Computed values

Within DFT-PBEsol, the band of the antisymmetric N-C stretch of CH3 bonded to N (mixed with the rock of CH3 bonded to N; 3 modes per cell) at the reacting site after the step O-H* + Mo(NMe2)4 → O-Mo(NMe2)3* + HNMe2 on OH-terminated α-cristobalite SiO$_2$(101) with 4.9 single Si-OH groups per nm² (1.6 nm² cell) (remark: not checked against measurements; the product may have lower forms; rough, from few k-points) is found to have an infrared intensity per cell, sum of the two in-plane polarizations of 73 km/mol.

The band of the symmetric Sn-Cl stretch of Cl bonded to Sn (mixed with the motion of the slab's own bonds; 2 modes per cell) at the reacting site after the step SnCl4(g) → SnCl3* + Cl* (at two bonded surface atoms (bare Si and bare Si)) on otherwise hydrogen-covered silicon (110) face (1.3 nm² cell) was studied in DFT-PBEsol (remark: not checked against measurements; the product may have lower forms; less sure, as it couples to atoms that were held; rough, from few k-points), where its infrared intensity per cell, sum of the two in-plane polarizations equals 31 km/mol.

Within DFT-PBEsol, the band of the scissor of CH2 bonded to C and N (mixed with the antisymmetric deformation of CH3 bonded to C; 2 modes per cell) at the reacting site before the step O-SiH2(NEt2)* + H2O → O-SiH2(OH)* + HNEt2 (earlier: SiH2(NEt2)2 binds at O-H and loses NEt2 as HNEt2) on amorphous InGaZnO4 with 6.9 OH per nm² (1.2 nm² cell) (remark: not checked against measurements; one small patch, and a learned potential made the glass) is found to have an infrared intensity per cell for polarization perpendicular to the surface of 9.1 km/mol.

The band of the antisymmetric N-H stretch of weakly hydrogen-bonded NH2 bonded to Si (one mode per cell) at the reacting site after the step N-H* + HfCl4 → N-HfCl3* + HCl on amorphous Si3N4 with 4.3 NH2 and 4.3 NH per nm² (1.2 nm² cell) was studied in r²SCAN+rVV10 (remark: not checked against measurements; one small patch, and a learned potential made the glass; the product may have lower forms), where its infrared intensity per cell for polarization perpendicular to the surface equals 0.0 km/mol.